Computed values

dissociation of adsorbed CCH2CH2CCCH2CHC into adsorbed CCH2CH2CCCHCHC and H on Ru(0001) by harmonic transition-state theory on RPBE//rev-vdW-DF2 => log10 of the forward rate constant in s⁻¹ (200 °C) 6.4, log10 of the forward rate constant in s⁻¹ (300 °C) 7.6, log10 of the forward rate constant in s⁻¹ (400 °C) 8.5, log10 of the backward rate constant in s⁻¹ (300 °C, per site at unit coverages) 6.0
amorphous SiO2 surface at a coverage of 4.1 Si-CH3 groups per nm², surface C atom (bonded to 3 H, and to Cl of the adsorbate; 0.9 Å below the adsorbate-free surface's top heavy atom) beside reacted Cl2 (split into CH3Cl (with CH3 from the slab, with no bond to the surface) and Cl (on Si)), surface coverage 0.69 nm⁻² by HSE06 ΔSCF on r²SCAN+rVV10 geometries (remark: its lab check passed, but had no case like this; one small patch, and a learned potential made the glass; other products may be lower) => core-level C 1s binding energy (from the vacuum level of the adsorbate-free surface, calibrated to one measured line) 291.19 eV
gas-phase dissociation SiF3(dmae) → SiF3 + dmae, dmae: 2-dimethylaminoethoxo by r²SCAN-D4//ωB97X-D3(BJ) (remark: not checked against measurements) => bond dissociation energy at 0 K 5.08 eV
gas-phase dissociative ionization e⁻ + Ir(hfac)(CO) → Ir(CO)⁺ + hfac + 2 e⁻, hfac: hexafluoroacetylacetonato by ωB97M-V//ωB97X-D3(BJ) (remark: not checked against measurements) => thermochemical threshold energy at 0 K 12.08 eV